Calculated properties

## Bi$_3$Sb$_3$S$_2$Te$_7$ (P1), Se at the Te position (site 1 of 7), 1 in every 14 substituted
HSE06+D3(BJ) results
calculated maximum bandgap in the neighbourhood of the Fermi energy: 0.775 eV
calculated HOMO-LUMO energy gap ΔE$_{HL}$: 0.775 eV

## Ag$_3$AsS$_4$ (Pmn2$_1$), Ga at the Ag position (site 1 of 2), 1 in every 12 substituted
DFT-HSE06 results
calculated maximum bandgap in the neighbourhood of the Fermi energy: 1.410 eV
calculated HOMO-LUMO energy gap ΔE$_{HL}$: 1.410 eV

## MgBi2O4 (C2/m), Se substituting for O (next to 1 Bi and 2 Mg), 1 in 16
DFT-PBEsol results
calculated maximum bandgap in the neighbourhood of the Fermi energy: 1.471 eV
calculated HOMO-LUMO energy gap ΔE$_{HL}$: 1.471 eV

## montroydite (HgO) (Pnma), As substituting for O, 1 in 16
HSE06+D3(BJ) results
calculated maximum bandgap in the neighbourhood of the Fermi energy: 1.167 eV
calculated HOMO-LUMO energy gap ΔE$_{HL}$: 1.167 eV
net spin magnetic moment per cell: 1 Bohr magnetons
maximum spin magnetic moment on a single atom: 0.342 Bohr magnetons
observed: undoped HgO (montroydite, Pnma): band gap = 1.9 eV

## C-type Gd$_2$O$_3$, Cd at the Gd position (site 2 of 2), 1 in every 16 substituted
DFT-HSE06 results
calculated maximum bandgap in the neighbourhood of the Fermi energy: 3.938 eV
net spin magnetic moment per cell: 104 Bohr magnetons
maximum spin magnetic moment on a single atom: 6.935 Bohr magnetons
observed: undoped Gd2O3 (cubic, Ia-3): band gap = 5.4 eV

## Si$_7$Ge$_4$Sn$_3$ (Cm), neutral Sn antisite on the Si site (site 5 of 7), supercell of 42 atoms
LMBJ results
calculated maximum bandgap in the neighbourhood of the Fermi energy: 0.734 eV
calculated HOMO-LUMO energy gap ΔE$_{HL}$: 0.734 eV

## In$_2$PAs (Cm), Se at the P position (site 1 of 4), 1 in every 8 substituted
DFT-HSE06 results
calculated maximum bandgap in the neighbourhood of the Fermi energy: 0.579 eV
calculated HOMO-LUMO energy gap ΔE$_{HL}$: 0.000 eV

## FeGa$_3$ (P4$_2$/mnm), Os at the Fe position, 1 in every 8 substituted
DFT-HSE06 results
calculated maximum bandgap in the neighbourhood of the Fermi energy: 0.899 eV
calculated HOMO-LUMO energy gap ΔE$_{HL}$: 0.899 eV